| compound | space group | system | method | result |
|---|---|---|---|---|
| CaNb2O6 | C2/m, #12 | neutral V_{O} center (site 1 of 3), 36-atom simulation cell, with respect to the elemental phases | MACE-MPA-0 (machine-learned potential) | defect formation enthalpy ΔHf 4.9 eV |
| V7Ni | Im-3m, #229 | Co_{Ni} center, 1 in every 4 substituted | r2SCAN meta-GGA | DOS near EF (about ±0.4 eV) 1.297 states/eV per atom |
| Ti4WIn3 | P4/mmm | - | HSE06 hybrid DFT | DOS near EF (about ±0.4 eV) 0.520 states/eV per atom |
| Mg3Rh3Bi | R-3m | neutral Bi-on-Mg antisite, 28-atom cell, from the pure elements | DFT (PBEsol) | defect formation enthalpy ΔHf 1.5 eV |